First-principles data

We ran r²SCAN on CoCuAs (space group P4/nmm) and found that its C_abs/V of a small sphere in water (400–700 nm) is 17 μm²/μm³ and its C_abs/V of a small sphere in water (700–1350 nm) is 6.1 μm²/μm³.
We ran r²SCAN on CaHgSiO4·H2O (space group Cc) and found that its mean net atomic charge of Ca from Bader analysis is 1.64 e, its mean net atomic charge of Hg from Bader analysis is 1.05 e, its mean net atomic charge of H from Bader analysis is 0.63 e, its mean net atomic charge of Si from Bader analysis is 3.30 e and its mean net atomic charge of O from Bader analysis is -1.45 e.